Computed values

At the DFT-PBEsol level, a neutral Nb monovacancy in VNbO4 (P2_1/c, No. 14) (36-atom host supercell, chemical potentials taken from the elemental phases) (remark: doubtful) shows a defect formation enthalpy ΔHf of 4.08 eV.